First-principles data

## Ba4 O9 Ti2 (P4/mmm)
r2SCAN+U+rVV10 results
net magnetic moment: 0.00 μB/atom

## iron selenide (Fe3Se7) (P21/c), spin polarisation off
r2SCAN+rVV10 results
formation energy: -0.28 eV/atom

## ZrCl (R-3m)
r2SCAN+rVV10 results
bulk modulus: 44 GPa

## zinc manganese oxide (ZnMnO2) (I41/amd)
HSE06 hybrid DFT results
formation energy: -1.64 eV/atom

## Ag16FeAl7B8O32 (P1)
r2SCAN meta-GGA results
calculated band gap: 1.06 eV

## Ac7 Ga3 N12 Th1 Zn1 (P-1)
r2SCAN+rVV10 results
formation energy: -1.23 eV/atom

## intermetallic Ta9W (Cmmm)
r2SCAN+rVV10 results
shear modulus: 73 GPa
Young's modulus: 198 GPa

## lanthanum thorium carbide (LaTh3C4) (R-3m)
r2SCAN meta-GGA results
net magnetic moment: 0.00 μB/atom